Calculated properties

YAgSSe in #4 / MACE-MPA-0+D3(BJ) (machine-learned potential) / ΔH_f: -1.4 eV atom⁻¹
WC-type tantalum nitride, Ba substituting for Ta (BaTa), 1 out of 18 / DFT (r2SCAN) / ΔE_sub: 8.4 eV